Calculated properties

With DFT (PBEsol), we obtain for La2PdAl6 (#164) a lowest zone-center optical phonon frequency (negative if imaginary) of 77.71 1/cm.
Calculations on Sn_Ga (site 2 of 2) in MnGa2S2Se2 (#1) (1 in 10) with r2SCAN meta-GGA yield a M_tot per cell of 24 μB and a largest local spin magnetic moment μ_spin of 4.380 μB.